Computed values

PBE run on orthorhombic Gd₂Si₂B₃ [Immm, No. 71] finished: V/N = 15 Å^3/atom
r2SCAN+U run on Mo2O5 [C2/c] finished: enthalpy of formation = -1.9 eV atom⁻¹